Calculated properties

When interstitial Al at the Σ5 (210)[001] symmetric tilt grain boundary in rock-salt TiN (0.80 nm² per solute atom) is calculated with DFT (PBEsol) (remark: not checked against measurements), the ground-state-site segregation energy from an interstitial site in bulk TiN (negative if energetically favourable) is -7.56 eV.